Simulation summary

Q: What does DFT-PBEsol give for Ge substituting for Al (site 2 of 3) in InAl3P3As (space group P1) (1 in 12)?
A: The calculated widest gap near the Fermi level is 1.334 eV and the calculated gap between filled and empty levels is 0.000 eV.

Task: estimate the r²SCAN+D3(BJ) result for RbInP (space group #12).
Answer: calculated widest gap near the Fermi level 0.955 eV and calculated gap between filled and empty levels 0.955 eV

Q: What does DFT-r2SCAN give for a lead-on-calcium substitution in Ca$_{2}$Ga$_{2}$O$_{5}$ (space group #46) (1/8 substitution)?
A: The calculated widest gap near the Fermi level is 2.927 eV and the calculated gap between filled and empty levels is 2.927 eV.

Task: estimate the r²SCANh result for a germanium-on-bismuth substitution (6-fold site) in SrBi$_{2}$TiO$_{6}$ (space group #146) (1/6 substitution).
Answer: calculated widest gap near the Fermi level 1.270 eV, calculated gap between filled and empty levels 1.270 eV, net spin moment of the cell 1 μB and largest spin moment on one atom 0.324 μB

Q: What does DD-RSH-CAM give for AgNCO (space group #11)?
A: The calculated widest gap near the Fermi level is 4.750 eV and the calculated gap between filled and empty levels is 4.750 eV.

Task: estimate the DFT-PBEsol result for a neutral chlorine vacancy defect in CsAgSnCl$_{6}$ (space group #149) (27-atom host supercell).
Answer: calculated widest gap near the Fermi level 1.691 eV and calculated gap between filled and empty levels 0.212 eV

Q: What does r²SCAN0 give for a bismuth-on-silicon substitution in wurtz-kesterite copper zinc silicon sulfide (1/4 substitution)?
A: The calculated widest gap near the Fermi level is 2.024 eV, the calculated gap between filled and empty levels is 1.470 eV, the net spin moment of the cell is 0.998 μB and the largest spin moment on one atom is 0.158 μB.
Measurements on undoped Cu2ZnSiS4 (phase not stated) find an optical gap of 3.25 eV (300 K, unpolarized light, optical absorption).

Task: estimate the vdW-DF result for Bi substituting for Ge in wurtzite-stannite Cu2HgGeS4 (space group Pmn21) (1 in 4).
Answer: calculated widest gap near the Fermi level 0.543 eV and calculated gap between filled and empty levels 0.000 eV
In experiments on undoped Cu2HgGeS4 (high-temperature orthorhombic, Pmn21), the band gap is 1.6 eV.

Task: estimate the DFT-HSE06 result for a gallium-on-boron substitution (site 2 of 3) in AlB$_{5}$N$_{6}$ (space group #5) (1/20 substitution) (remark: doubtful: the cell isn't fully relaxed).
Answer: calculated widest gap near the Fermi level 4.807 eV and calculated gap between filled and empty levels 4.807 eV

Task: estimate the DFT-HSE06 result for Pb$_{2}$CdSeTe$_{2}$ (space group #164).
Answer: calculated widest gap near the Fermi level 0.611 eV and calculated gap between filled and empty levels 0.611 eV

Q: What does HISS give for a neutral hafnium vacancy defect (site 1 of 4) in a sheet of Hf$_{4}$TiSSe$_{9}$ (30-atom host supercell) (remark: doubtful: the moment doesn't fit the electron count, so bands are partly filled on this k-mesh)?
A: The calculated widest gap near the Fermi level is 0.830 eV, the calculated gap between filled and empty levels is 0.000 eV, the net spin moment of the cell is 1 μB and the largest spin moment on one atom is 0.586 μB.

Task: estimate the DFT-HSE06 result for a neutral gold vacancy defect in Na$_{4}$AuCoO$_{5}$ (space group #63) (44-atom host supercell) (remark: doubtful).
Answer: calculated widest gap near the Fermi level 0.908 eV

Task: estimate the r²SCANh result for a neutral strontium vacancy defect in SrAlVO$_{5}$ (space group #15) (32-atom host supercell).
Answer: calculated widest gap near the Fermi level 1.866 eV, calculated gap between filled and empty levels 0.000 eV, net spin moment of the cell 2 μB and largest spin moment on one atom 0.776 μB

Task: estimate the r²SCAN0 result for Ba$_{6}$Ni$_{2}$SiO$_{7}$ (space group #1) (intermediate pair configuration).
Answer: calculated widest gap near the Fermi level 1.988 eV, calculated gap between filled and empty levels 1.988 eV, net spin moment of the cell 6 μB and largest spin moment on one atom 1.640 μB

Task: estimate the DFT-r2SCAN result for Ba$_{2}$MgSeO$_{6}$ (space group #225).
Answer: calculated widest gap near the Fermi level 2.091 eV and calculated gap between filled and empty levels 1.525 eV

Q: What does DFT-HSE06 give for a germanium-on-tin substitution in stannite-type silver zinc tin sulfide (1/4 substitution)?
A: The calculated widest gap near the Fermi level is 1.478 eV and the calculated gap between filled and empty levels is 1.478 eV.

Task: estimate the DD-r²SCANH result for Bi substituting for Pb (site 1 of 2) in SrCaPb2Te4 (space group P2/m) (1 in 8) (remark: doubtful: a hybrid seldom loses a moment, so this one has probably kept a false state from its start).
Answer: calculated widest gap near the Fermi level 1.441 eV, calculated gap between filled and empty levels 0.000 eV, net spin moment of the cell 0.000 μB and largest spin moment on one atom 0.000 μB

Q: What does DFT-HSE06 give for an antimony-on-silicon substitution (site 2 of 2) in SiO$_{2}$ (silica) (space group #9) (1/12 substitution)?
A: The calculated widest gap near the Fermi level is 3.122 eV, the calculated gap between filled and empty levels is 2.152 eV, the net spin moment of the cell is 1 μB and the largest spin moment on one atom is 0.203 μB.
Measurements on undoped SiO2 (amorphous, fused silica) find a band gap of 9.0 eV (298 K).

Q: What does TM give for a germanium-on-oxygen substitution (next to 1 Zr) in K2NiF4-type Ba$_{2}$ZrO$_{4}$ (1/20 substitution)?
A: The calculated widest gap near the Fermi level is 1.359 eV and the calculated gap between filled and empty levels is 0.000 eV.

Task: estimate the RS-DDH result for a neutral beryllium vacancy defect in BeInAlSe$_{4}$ (space group #82) (56-atom host supercell).
Answer: calculated widest gap near the Fermi level 1.719 eV and calculated gap between filled and empty levels 1.719 eV

Q: What does TM give for Ga$_{4}$Al$_{4}$NP$_{7}$ (space group #1)?
A: The calculated widest gap near the Fermi level is 0.375 eV and the calculated gap between filled and empty levels is 0.375 eV.

Task: estimate the DFT-HSE06 result for a bismuth-on-aluminum substitution in Al$_{6}$Ge$_{5}$ (space group #167) (Bi doping level: 4.17%) (remark: doubtful).
Answer: calculated widest gap near the Fermi level 0.309 eV and calculated gap between filled and empty levels 0.309 eV

Q: What does DFT-HSE06 give for InGa$_{4}$Al$_{3}$N$_{8}$ (space group #8)?
A: The calculated widest gap near the Fermi level is 3.166 eV and the calculated gap between filled and empty levels is 3.166 eV.

Task: estimate the DFT-HSE06 result for wurtzite boron phosphide.
Answer: calculated widest gap near the Fermi level 1.705 eV and calculated gap between filled and empty levels 1.705 eV
Measurements on BP (zinc blende, F-43m) find a band gap of 2.02 eV (single crystal, 298 K, indirect, photo-emf at Au contact).